Simulation summary

- borosilicate glass with an atomic ratio B:Si = 4:15 (modeled as Si30B8O72), one H2O molecule, static, min.-energy site, 1 cell, d(center–nearest atom) = 2.08 Å in pristine glass, min. contact d(O···B) = 1.71 Å: r2SCAN+rVV10 (remark: the glass is a bond-switching model) net AIM charge on the molecule 0.03 e, r_max (longest bond in the molecule) 0.980 Å, Δr_max of the host atoms 0.33 Å, glass-network distortion energy ΔE_dist 0.93 eV
- vitreous GeS2, one NH3 molecule, static, min.-energy site, 1 cell, d(center–nearest atom) = 2.81 Å in pristine glass, min. contact d(N···Ge) = 2.00 Å: r2SCAN+rVV10 (remark: a learned potential made the glass; bonds of the glass change) net AIM charge on the molecule 0.18 e, r_max (longest bond in the molecule) 1.041 Å, Δr_max of the host atoms 1.20 Å, glass-network distortion energy ΔE_dist 1.26 eV
- amorphous Y2O3, one triplet O2 molecule, at one cell's lowest site, centred 1.37 Å from the nearest atom of the undisturbed glass, closest contact O to O 2.54 Å, at rest: r2SCAN+rVV10 (remark: a learned potential made the glass; bonds of the glass change; the search can miss sites where the gas takes an electron or reacts; counted from a lower form of the glass; the gas is partly an ion, which semilocal DFT favours; some of the gas's spin passes to the glass) net AIM charge on the molecule -0.51 e, fraction of the gas-phase spin moment remaining localized on the molecule 0.74, internuclear distance of the molecule's bond 1.279 Å, Δr_max of the host atoms 2.42 Å, glass-network distortion energy ΔE_dist 0.54 eV
- vitreous ZrSiO4, one H2 molecule, at one cell's bottleneck, in a ring of 2 Zr, 3 Si and 5 O atoms, centred 1.96 Å from the nearest atom of the undisturbed glass, closest contact H to O 2.12 Å, at the transition state: r2SCAN+rVV10 (remark: a learned potential made the glass) net AIM charge on the molecule 0.01 e, internuclear distance of the molecule's bond 0.746 Å, Δr_max of the host atoms 0.31 Å, glass-network distortion energy ΔE_dist 0.34 eV